DFT results

* Pb2Ti3O8 (lead titanium oxide) in C2/m, No. 12: r²SCAN lowest optical phonon at the zone centre (negative if imaginary) 70.97 cm⁻¹, mean electronic relative permittivity 5.586, long-wavelength refractive index (mean over directions) 2.364
* antimony trifluoride in Ama2, No. 40: HSE06+D3 (remark: without LO-TO splitting) highest zone-center phonon frequency 588 cm⁻¹